DFT results

* LaYN2 in No. 123: LDA (remark: doubtful: it includes the strain energy of another functional's geometry) energy of mixing from LaN and YN in the Fm-3m structure 105.0 meV/atom
* La3YN4 in No. 221: HSE06 (remark: doubtful: it includes the strain energy of another functional's geometry) energy of mixing from LaN and YN in the Fm-3m structure 64.76 meV/atom